| Crystal | Symmetry | Case | Theory | Remark | Energy of formation [eV] |
|---|---|---|---|---|---|
| La2Ir4GaAs3 | P-4m2 | neutral As vacancy (5-fold site), 30-atom cell, from the pure elements | DFT-PBEsol | - | 3.23 |
| Cu5Ge | C2/m | neutral germanium-on-copper antisite (GeCu) (site 2 of 3), copper-rich, 36 atoms/cell | BEEF-vdW | doubtful: it includes the strain energy of another functional's geometry | 0.70 |
| HgSnS | P-1 | neutral missing sulfur atom (VS), 36-atom supercell, referenced to the pure elements | BLYP | doubtful: it includes the strain energy of another functional's geometry | 0.79 |
| Y2PdGa | Fm-3m | neutral Pd-on-Y antisite, 32-atom cell, from the pure elements | DFT-r2SCAN | - | 1.05 |
| Mg6CrNiO8 | P4/mmm | neutral missing oxygen atom (VO) (next to 1 Cr, 4 Mg and 1 Ni), 32-atom supercell, referenced to the pure elements | r2SCAN+rVV10 | - | 6.04 |
| TiMo2TaS8 | P-6m2 | neutral tantalum-on-molybdenum antisite (TaMo), 36-atom supercell, referenced to the pure elements | BEEF-vdW | doubtful: it includes the strain energy of another functional's geometry | -0.63 |
| Nb4ZnSi | P4/mcc | neutral Si vacancy, 24-atom cell, from the pure elements | DFT-PBEsol | - | 3.81 |
| LiLuNiSn | F-43m | neutral missing lithium atom (VLi), 32-atom supercell, referenced to the pure elements | r2SCAN+rVV10 | - | 0.20 |
| KAsS3 | P2_1 | neutral sulfur-on-arsenic antisite (SAs), 30-atom supercell, referenced to the pure elements | DFT-HSE06 | doubtful: it includes the strain energy of another functional's geometry | 1.42 |
| RbMgIrCl6 | P312 | neutral F interstitial, 27-atom cell, from the pure elements | optPBE-vdW | doubtful: it includes the strain energy of another functional's geometry | -1.61 |
| AcHgO6I | P312 | neutral copper interstitial (Cu_i), 27-atom supercell, referenced to the pure elements | DFT-HSE06 | doubtful: it includes the strain energy of another functional's geometry | 2.76 |
| Pb3Sn2S4Se | Imm2 | neutral missing tin atom (VSn) (site 2 of 2), 30-atom supercell, referenced to the pure elements | DFT-HSE06 | - | 1.00 |
| HgGa4As4S | Cm | neutral missing arsenic atom (VAs) (site 4 of 4), 30-atom supercell, referenced to the pure elements | PET-OMat-S (machine-learned potential) | - | 2.90 |
| Cu2ZnAlTe4 | I-42m | neutral aluminum-on-copper antisite (AlCu), 32-atom supercell, referenced to the pure elements | DFT (LDA) | doubtful: it includes the strain energy of another functional's geometry | -1.35 |
| La3Pt3Ge | P-1 | neutral missing lanthanum atom (VLa) (15-fold site), 28-atom supercell, referenced to the pure elements | r2SCAN+rVV10 | - | 3.89 |
| Hf2ZrSn2S10 | Cm | neutral S vacancy (site 3 of 10), 30-atom cell, from the pure elements | rVV10 | doubtful: it relaxed to a cell whose proportions differ from the given one's by over 8% | 2.21 |